First-principles data

When a sheet of SbSeCl in C2/m (1 layer) is calculated with r2SCAN+D3(BJ)-ATM, the enthalpy of formation is -0.57 eV/atom.